{"formula": "BaTiN₂ (barium titanium nitride)", "sg": "#129", "xc": "r2SCAN shifted to the HSE06 gap", "theoretical energy difference ΔE (absorption onset minus band gap) [eV]": 0.25, "energy at which direct absorption first reaches 10 per micrometre [eV]": 2.86, "direct contribution to the absorption coefficient at 589 nm [per μm]": 7.9, "η_max of an ideal 0.5 μm thick solar cell (direct transitions only) [%]": 19.6}
{"formula": "V₃MoP₆O₂₄", "sg": "#1", "xc": "r2SCAN+U shifted to the HSE06 gap", "theoretical energy difference ΔE (absorption onset minus band gap) [eV]": 0.07, "energy at which direct absorption first reaches 10 per micrometre [eV]": 2.33, "direct contribution to the absorption coefficient at 589 nm [per μm]": 1.4, "η_max of an ideal 0.5 μm thick solar cell (direct transitions only) [%]": 18.8}
{"formula": "RbAgPuS₃ (rubidium silver plutonium sulfide)", "sg": "#63", "xc": "r2SCAN+rVV10 shifted to the HSE06 gap", "theoretical energy difference ΔE (absorption onset minus band gap) [eV]": 0.25, "energy at which direct absorption first reaches 10 per micrometre [eV]": 1.82, "η_max of an ideal 0.5 μm thick solar cell (direct transitions only) [%]": 24.3}
{"formula": "BaSn₂S₃ (barium tin sulfide)", "sg": "#15", "xc": "r2SCAN+rVV10 shifted to the HSE06 gap", "theoretical energy difference ΔE (absorption onset minus band gap) [eV]": 0.26, "energy at which direct absorption first reaches 10 per micrometre [eV]": 2.23, "direct contribution to the absorption coefficient at 589 nm [per μm]": 7.2, "η_max of an ideal 0.5 μm thick solar cell (direct transitions only) [%]": 23.6}